Calculated properties

Task: estimate the r2SCAN+rVV10 result for a polar Pca2_1 ZrO₂(001) slab between the (110) faces of two vanadium electrodes shorted together (8-cation-plane slab, vanadium in the bcc structure strained in plane to fit the ferroelectric, abrupt interfaces, no domain walls, polarization taken relative to the cubic CaF2-type phase) (remark: not checked against measurements; a band edge is near the Fermi level in r2SCAN+rVV10, so carriers may spill into the film).
Answer: P⊥(mid-film)/P⊥(bulk) 86 %